Formula	Case	Method	Remark	Result
amorphous ternary oxide containing gallium and zinc in a mole ratio of 1 to 5	O atom (bonded to 4 Zn at 1.98 to 2.05 Å), defect-free quenched configuration #3	r²SCAN	such values missed their lab check; a learned potential made the glass	electric quadrupole coupling constant C_Q of the O-17 nucleus -1.74 MHz; quadrupole asymmetry parameter η 0.42
amorphous ternary oxide containing indium and gallium in a mole ratio of 1 to 5	O atom (bonded to 3 Ga; 2.02 Å from the defect) at an O vacancy (charge 0; the missing O was bonded to 3 Ga; nearest metals Ga at 1.5 Å, Ga at 1.6 Å, Ga at 2.1 Å, Ga at 3.3 Å and Ga at 3.4 Å)	r²SCAN	such values missed their lab check; a learned potential made the glass	electric quadrupole coupling constant C_Q of the O-17 nucleus -6.48 MHz; quadrupole asymmetry parameter η 0.68
amorphous ternary oxide containing indium and gallium in a mole ratio of 2 to 1	O atom (bonded to 3 In and 1 Ga; 2.99 Å from the defect) at interstitial H (charge -1; as H on metal; nearest metals Ga at 1.6 Å, In at 2.3 Å, In at 2.9 Å, In at 3.5 Å and In at 3.6 Å)	LAK on r2SCAN geometries	such values missed their lab check; a learned potential made the glass; usually not the lowest form at this charge; includes a lasting rearrangement of the glass	electric quadrupole coupling constant C_Q of the O-17 nucleus -2.63 MHz
amorphous-phase Ga2O3	O atom (bonded to 3 Ga; 3.39 Å from the defect) at interstitial H (charge +1; as a hydroxyl; nearest metals Ga at 2.4 Å, Ga at 2.5 Å, Ga at 2.7 Å, Ga at 3.0 Å and Ga at 3.5 Å)	HSE06 on r2SCAN geometries	such values missed their lab check; a learned potential made the glass; includes a lasting rearrangement of the glass	electric quadrupole coupling constant C_Q of the O-17 nucleus 5.62 MHz
amorphous ternary oxide containing indium and gallium in a mole ratio of 1 to 2	O atom (bonded to 1 In and 2 Ga; 2.58 Å from the defect) at an O vacancy with one H 2.3 Å away (charge -1; as H on metal; the missing O was bonded to 1 In and 3 Ga; the metals nearest to the vacant site are Ga at 1.6 Å, Ga at 1.7 Å, Ga at 2.3 Å, In at 2.7 Å and Ga at 3.3 Å)	HSE06 on r2SCAN geometries	such values missed their lab check; a learned potential made the glass; metals trap two of the electrons, and in HSE06 such forms are almost never as stable as charge +1	electric quadrupole coupling constant C_Q of the O-17 nucleus 4.95 MHz
amorphous ternary oxide containing indium and gallium in a mole ratio of 1 to 1	O atom (bonded to 3 In and 1 Ga; 3.62 Å from the defect) at an O vacancy (charge 0; the missing O was bonded to 2 In and 2 Ga; nearest metals Ga at 1.3 Å, In at 1.9 Å, In at 2.2 Å, Ga at 2.6 Å and Ga at 3.6 Å)	r²SCAN	such values missed their lab check; a learned potential made the glass	electric quadrupole coupling constant C_Q of the O-17 nucleus -3.97 MHz; quadrupole asymmetry parameter η 0.42
amorphous ternary oxide containing gallium and zinc in a mole ratio of 1 to 2	O atom (bonded to 1 Ga and 2 Zn; 3.50 Å from the defect) at an O vacancy (charge 0; the missing O was bonded to 1 Ga and 3 Zn; nearest metals Zn at 1.7 Å, Zn at 1.8 Å, Zn at 1.9 Å, Ga at 3.0 Å and Zn at 3.2 Å)	LAK on r2SCAN geometries	such values missed their lab check; a learned potential made the glass; includes a lasting rearrangement of the glass; the sign means little, as η is near 1	electric quadrupole coupling constant C_Q of the O-17 nucleus -3.37 MHz
amorphous indium gallium zinc oxide with an atomic ratio of In:Ga:Zn = 5:1:3	O atom (bonded to 1 In, 2 Ga and 1 Zn at 1.90 to 2.25 Å), defect-free quenched configuration #6	HSE06 on r2SCAN geometries	such values missed their lab check; a learned potential made the glass	electric quadrupole coupling constant C_Q of the O-17 nucleus 1.75 MHz
amorphous ternary oxide containing indium and zinc in a mole ratio of 1 to 3	O atom (bonded to 1 In and 3 Zn; 3.54 Å from the defect) at interstitial H (charge -1; as H on metal; nearest metals Zn at 1.6 Å, Zn at 1.7 Å, Zn at 2.8 Å, Zn at 3.1 Å and Zn at 3.2 Å)	LAK on r2SCAN geometries	such values missed their lab check; a learned potential made the glass; usually not the lowest form at this charge; includes a lasting rearrangement of the glass	electric quadrupole coupling constant C_Q of the O-17 nucleus 2.42 MHz
amorphous-phase In2O3	O atom (bonded to 4 In at 2.18 to 2.28 Å) (the lower in coupling of 2 such), defect-free quenched configuration #5	HSE06 on r2SCAN geometries	such values missed their lab check; a learned potential made the glass; the sign means little, as η is near 1	electric quadrupole coupling constant C_Q of the O-17 nucleus -2.38 MHz
amorphous indium gallium zinc oxide with an atomic ratio of In:Ga:Zn = 2:1:3	O atom (bonded to 1 In and 2 Ga; 2.81 Å from the defect) at interstitial H (charge +1; as a hydroxyl; nearest metals Ga at 2.4 Å, In at 2.5 Å, Zn at 2.6 Å, Zn at 2.7 Å and In at 3.2 Å)	HSE06 on r2SCAN geometries	such values missed their lab check; a learned potential made the glass; includes a lasting rearrangement of the glass	electric quadrupole coupling constant C_Q of the O-17 nucleus 5.39 MHz
amorphous indium gallium zinc oxide with an atomic ratio of In:Ga:Zn = 1:3:6	O atom (bonded to 2 In and 2 Zn; 3.18 Å from the defect) at interstitial H (charge +1; as a hydroxyl; nearest metals Zn at 2.4 Å, Zn at 2.4 Å, Zn at 2.5 Å, In at 2.8 Å and Ga at 2.8 Å)	HSE06 on r2SCAN geometries	such values missed their lab check; a learned potential made the glass; includes a lasting rearrangement of the glass	electric quadrupole coupling constant C_Q of the O-17 nucleus -3.54 MHz
amorphous In-Ga-Zn oxide (In:Ga:Zn = 3:2:1)	O atom (neighbours Ga at 1.86 Å (which has 4 O), Ga at 1.94 Å (5 O), Zn at 2.05 Å (5 O), In at 2.36 Å (6 O); 2.26 Å from the defect) at an O vacancy (charge +2; the missing O was bonded to 1 In, 2 Ga and 1 Zn; nearest metals In at 2.3 Å, Ga at 2.3 Å, Ga at 2.4 Å, Zn at 2.9 Å and Ga at 3.0 Å)	LAK on r2SCAN geometries	such values missed their lab check; a learned potential made the glass	electric quadrupole coupling constant C_Q of the O-17 nucleus 3.23 MHz; quadrupole asymmetry parameter η 0.79
amorphous In-Ga-Zn oxide (In:Ga:Zn = 5:1:6)	O atom (bonded to 2 In and 2 Zn; 3.63 Å from the defect) at an O vacancy holding one H (charge -1; as H on metal; the missing O was bonded to 2 In and 1 Ga; nearest metals Ga at 1.6 Å, In at 1.7 Å, In at 2.4 Å, Zn at 3.3 Å and Zn at 3.7 Å)	LAK on r2SCAN geometries	such values missed their lab check; a learned potential made the glass; it may ionize in a larger cell; metals trap two of the electrons, and in HSE06 such forms are almost never as stable as charge +1	electric quadrupole coupling constant C_Q of the O-17 nucleus 4.16 MHz
amorphous In-Zn oxide (In:Zn = 5:1)	O atom (neighbours In at 2.13 Å (which has 6 O), In at 2.24 Å (5 O), In at 2.25 Å (5 O), In at 2.31 Å (5 O); 2.89 Å from the defect) at an O vacancy holding two H (charge 0; as two H on metals; the missing O was bonded to 3 In; nearest metals In at 2.0 Å, In at 2.1 Å, In at 2.2 Å, In at 3.3 Å and Zn at 3.3 Å)	HSE06 on r2SCAN geometries	such values missed their lab check; a learned potential made the glass	electric quadrupole coupling constant C_Q of the O-17 nucleus -2.71 MHz; quadrupole asymmetry parameter η 0.54
amorphous In-Ga-Zn oxide (In:Ga:Zn = 3:1:2)	O atom (bonded to 1 In, 1 Ga and 1 Zn; to 1 In, 1 Ga and 2 Zn without the defect; 3.14 Å from the defect) at interstitial H (charge +1; as a hydroxyl; nearest metals Zn at 2.4 Å, Zn at 2.5 Å, Zn at 2.7 Å, Zn at 2.8 Å and Ga at 3.1 Å)	r²SCAN	such values missed their lab check; a learned potential made the glass	electric quadrupole coupling constant C_Q of the O-17 nucleus 5.09 MHz; quadrupole asymmetry parameter η 0.42